## CdP2 (I4122), at 600 K
r²SCAN results
cutoff frequency for 50% of the phonon heat transport: 36 cm-1
cutoff frequency for 90% of the phonon heat transport: 113 cm-1

## Y2Ag2Se3S (Cm), at 300 K
r²SCAN results
cutoff frequency for 50% of the phonon heat transport: 31 cm-1
cutoff frequency for 90% of the phonon heat transport: 123 cm-1

## Cs2Sn(IO3)6 (R-3), at 300 K
r²SCAN results
cutoff frequency for 50% of the phonon heat transport: 28 cm-1
cutoff frequency for 90% of the phonon heat transport: 132 cm-1

## MgSiO₃ (Pbcn, no. 60), at 600 K
r²SCAN results
cutoff frequency for 50% of the phonon heat transport: 116 cm-1
cutoff frequency for 90% of the phonon heat transport: 479 cm-1

## HfS2 (R-3m), at 300 K
r²SCAN+rVV10 results
cutoff frequency for 50% of the phonon heat transport: 60 cm-1
cutoff frequency for 90% of the phonon heat transport: 124 cm-1

## PtSeS (P21/m), at 600 K
r²SCAN+rVV10 results
cutoff frequency for 50% of the phonon heat transport: 73 cm-1
cutoff frequency for 90% of the phonon heat transport: 127 cm-1

## La2FeGaO6 (P21/c), at 600 K
r²SCAN+U results
cutoff frequency for 50% of the phonon heat transport: 55 cm-1
cutoff frequency for 90% of the phonon heat transport: 275 cm-1

## Co2InSnO6 (R3), at 300 K
r²SCAN+U results
cutoff frequency for 50% of the phonon heat transport: 64 cm-1
cutoff frequency for 90% of the phonon heat transport: 129 cm-1